Compound  Symmetry  System  Functional  d_min(In–Si), q = +4 [angstrom]  In off-site displacement, q = +4 [angstrom]  d_min(In–Si), q = +3 [angstrom]  In off-site displacement, q = +3 [angstrom]  d_min(In–Si), q = +2 [angstrom]  In off-site displacement, q = +2 [angstrom]
4H-SiC  P63mc  In on C's site, on the 2b site with 4 Si neighbours at a mean 1.88 Å  DD-RSH-CAM  2.38  0.11  2.37  0.08  2.36  0.02